HSE06 hybrid DFT predicts that coesite (SiO2) has an electronic permittivity of 2.49, a refractive index of 1.58, a birefringence of 0.004, a reflectance below the gap of 0.050 and an electronic polarisability of 2.72 Å³ per formula unit. Experiment gives it a refractive index of 1.52 (moganite, at 589 nm, mean index) and a size of the birefringence of 0.01 (coesite, single crystal, at 589 nm). Experiment gives SiO2 (amorphous) an electronic permittivity of 2.13.
r2SCAN meta-GGA gives hexagonal HfTiB4 (P6/mmm) a plasma energy of 4.2 eV, a root mean square Fermi speed of 0.74 ×10⁶ m/s, a coupling weighted logarithmic mean phonon energy of 46 meV, a coupling weighted root mean square phonon energy of 60 meV, a lambda times mean square phonon energy of 440 meV² and a phonon energy below which half of lambda lies of 40 meV.